Calculated properties

a free-standing (100) film of 6 cation layers cut from polar orthorhombic (Pca21) Hf0.5Zr0.5O2, polar axis c, Hf and Zr in alternate planes, 1×2 cell, bare, doped with 1 Ti for Hf per 51 Å² cell, dopants in the outermost cation layer at the face with the lower vacuum level before doping; one-shot HSE06 on r2SCAN+rVV10 orbitals and geometries (remark: the same calculation in r2SCAN+rVV10 missed its lab check; the doped film is only metastable with the dopants in the middle); energy change on moving Ti from the slab centre to this site (negative if favourable) -0.700 eV per Ti
a free-standing (001) film of 6 cation layers cut from polar orthorhombic (Pca21) ZrO2, polar axis c, 1×2 cell, with 2 × (OH⁻ added on the positive face and H⁺ added on the negative face), doped with 1 Ti for Zr per 53 Å² cell, dopants in the outermost cation layer at the polarization's negative face; r2SCAN on r2SCAN+rVV10 geometries (remark: the same calculation in r2SCAN+rVV10 missed its lab check); energy change on moving Ti from the slab centre to this site (negative if favourable) -0.594 eV per Ti
a free-standing (001) film of 6 cation layers cut from polar orthorhombic (Pca21) HfO2, polar axis c, 1×2 cell, with 2 × (OH⁻ added on the positive face and H⁺ added on the negative face), doped with 1 Ti for Hf per 52 Å² cell, dopants in the outermost cation layer at the polarization's negative face; r2SCAN+rVV10 (remark: this method missed its lab check); energy change on moving Ti from the slab centre to this site (negative if favourable) -0.630 eV per Ti